NaSbP2Se6 [P2_1]
functional: r²SCAN+rVV10
shear elastic modulus: 9 GPa
Young's modulus E: 23 GPa

Ag3Bi7S12 [C2/m]
functional: r²SCAN+rVV10
shear elastic modulus: 20 GPa
Young's modulus E: 53 GPa

Mg2Cd2Te3Se [C2]
functional: r²SCAN+rVV10
shear elastic modulus: 14 GPa
Young's modulus E: 38 GPa

YO [Fm-3m]
functional: r2SCAN
shear elastic modulus: 90 GPa
Young's modulus E: 226 GPa

epsilon-FeO(OH)
functional: r²SCAN+U
shear elastic modulus: 91 GPa
Young's modulus E: 226 GPa

Ni2MnTe3 [P2_1/m]
functional: r²SCAN+rVV10
shear elastic modulus: 17 GPa
Young's modulus E: 43 GPa

Ti3Pd4 [R-3]
functional: r2SCAN
shear elastic modulus: 20 GPa
Young's modulus E: 59 GPa

KCrV2O7 [P2/c]
functional: r²SCAN+U
shear elastic modulus: 43 GPa
Young's modulus E: 108 GPa

FeAl6 [Cmcm]
functional: r2SCAN
shear elastic modulus: 67 GPa
Young's modulus E: 169 GPa

Ni7SbAs2 [I4/mmm]
functional: r²SCAN+rVV10
shear elastic modulus: 36 GPa
Young's modulus E: 101 GPa

calcite-type CoCO3
functional: r2SCAN
shear elastic modulus: 61 GPa
Young's modulus E: 158 GPa

Mo2MnB2 [P4/mbm]
functional: r2SCAN
shear elastic modulus: 191 GPa
Young's modulus E: 467 GPa